Computed values

Within HSE06, low-density amorphous InGaZnO<sub>4</sub> (4.75 g/cm³) with one O atom replaced by N (Fermi level at E<sub>c</sub>, μ referenced to ½E[N<sub>2</sub>] and ½E[O<sub>2</sub>]) (remark: a learned potential made the glass; not checked against measurements, and a related check on crystals missed; a single hole may be bound too weakly) is found to have a site-to-site standard deviation of the formation energy in charge state 0 of 0.21 eV.